DFT results

[GGA-PBEsol] (Ca, Ti)-codoped w-Al₀.₆₇Sc₀.₃₃N with Ca on 2.08% and Ti on 2.08% of cation sites, zero stress, single Al₃₀Sc₁₆TiCaN₄₈ SQS, monodomain state (remark: not checked against measurements): piezoelectric stress constant e33 = 2.80 C/m², piezoelectric stress constant e31 = -0.73 C/m², piezoelectric stress constant e15 = -0.25 C/m², e31,f = -2.86 C/m²
[LAK + Boltzmann transport with a constant mean free path] BiPbPd₂ (Cmc2₁), after r2SCAN structural relaxation, unit cell with b < a < c (remark: not checked against measurements): orbital MR (B ⊥ I, Bλ = 100 T nm, three-axis average) = 3.5 %, orbital MR (B ⊥ I, Bλ = 1000 T nm, three-axis average) = 63 %, orbital contribution to the longitudinal magnetoresistance at Bλ = 100 T nm, averaged over x, y and z = 1.4 %, orbital contribution to the longitudinal magnetoresistance at Bλ = 1000 T nm, averaged over x, y and z = 21 %